pristine (0001) facet of β-phase Si3N4, surface Si atom (bonded to 3 N, and to O of the adsorbate; 0.2 Å below the adsorbate-free surface's top heavy atom; one of 2 alike) beside reacted hexafluoroacetylacetone (enol) (split into C5HF6O2 (on N and Si) and H (on N)), adsorbate coverage of 0.67 per nm² by r2SCAN+rVV10 (remark: the surface is metastable, as it has a lower form; other products may be lower) => shortest Si–N bond length 1.69 Å, largest bonded Si–N distance 1.79 Å, Si–O(ads) bond length 1.63 Å